With hybrid DFT (HSE06), we obtain for the (01-12) surface of BaAl2Sb2O7 (R32) (ending in SbO over O, from the bulk band edges) a conduction band minimum below the vacuum level of 2.11 eV.
Calculations on the (001) surface plane of barium trisulfide (BaS₃) (P-42₁m) (terminated by 2 S over S) with r²SCAN+rVV10 yield a surface energy per unit area of 0.56 J/m².